[r²SCAN+rVV10] bare Pt(111), MoCl5 adsorbed on a full inhibitor layer of pyridine (bound by pyridine → C5H4N* + ½ H2; 4.2 per nm²), less one molecule per cell,, 1.67 nm² cell (remark: the inhibitors move aside, over an unknown barrier): shortest distance from the molecule's Cl to the surface's Pt = 2.35 Å, shortest distance from the molecule's Mo to the surface's Pt = 2.51 Å, height of the precursor's Mo above the undisturbed layer's top heavy atom = -1.8 Å, net Bader charge of the adsorbed molecule = -0.87 e